Calculated properties

| crystal | space group | theory | result | observed |
|---|---|---|---|---|
| K2PtP2 | Cmcm | HSE | calculated min. direct gap 1.26 eV | - |
| H1 Si4 | Cmce | GGA-PBE | theoretical density 1.93 g/cm3; energy above the lowest-energy combination of other phases 17 meV atom⁻¹; E_coh 4.08 eV/atom | - |
| TiFe5 | F-43m | GGA-PBE | largest site-resolved magnetic moment 2.91 μB; magnetisation μ_0M 1.56 T; absolute value of the spin polarization at E_F 28 %; E(lowest non-FM order) − E(FM) 123 meV per magnetic atom | - |
| B1 Eu1 Na1 O3 | P63/m | r²SCAN | total magnetic moment per atom 1.2 μB/atom | - |
| Al1 Ba1 Ge1 | P-6m2 | r2SCAN+rVV10 | formation enthalpy -0.6 eV/atom | - |
| Be1 Cs1 F3 | Pnma | r²SCAN | theoretical density 3.61 g/cm3; energy above the lowest-energy combination of other phases -1 meV atom⁻¹; E_coh 4.81 eV/atom | - |
| Ba1 Ru1 Sm1 | Pbcm | GGA-PBEsol | theoretical density 7.65 g/cm3; electronic DOS g(E_F) 0.65 per eV per atom | - |
| monoclinic VO2 | P21/c | r2SCAN+U | calculated band-gap energy 0.5 eV | band gap 0.7 eV (300 K) |
| Li7 O6 Ta1 | R3 | GW (G0W0@r2SCAN) | calculated band-gap energy 7.3 eV | - |
| F7 Tl1 W1 | P3 | r²SCAN | total magnetic moment per atom 0.0 μB/atom | - |
| As1 Pt1 Sr1 | P63/mmc | r²SCAN | theoretical density 8.36 g/cm3; energy above the lowest-energy combination of other phases 10 meV atom⁻¹; E_coh 4.60 eV/atom; electronic DOS g(E_F) 0.63 per eV per atom | - |
| Pt2 Rb1 Se3 | R-3m | r2SCAN+rVV10 | formation enthalpy -0.7 eV/atom | - |